Simulation summary

1. atomic Si adsorbed on Ni-terminated δ-Ni2Si(100) (axes b < a < c) precovered with 15.3 Si per nm², 1.05 nm² cell: rev-vdW-DF2 shortest Si_ads–Si_surf distance 2.39 angstrom